Simulation summary

| formula | symmetry | method | energy relative to the Pccn structure [meV/atom] |
|---|---|---|---|
| antimony trioxide (Sb2O3) | Pmmn | optB88-vdW | 161.1 |